Calculated properties

## 2H-SiGe, biaxially strained by +3.6% in the (0001) plane
Tersoff (force field) results
E_strain: 32.35 meV/atom
average of the two in-plane principal stresses (tension taken as positive): 6.386 GPa

## antifluorite Na2Se in Fm-3m, -0.5% biaxial strain in the (111) plane
PBEsol results
E_strain: 0.280 meV/atom
average of the two in-plane principal stresses (tension taken as positive): -0.260 GPa